Computed values

Within WC, Pb₃Cd₂Se₅ (C2/m) (-1% biaxial strain parallel to (001)) is found to have a calculated band gap of 0.46 eV.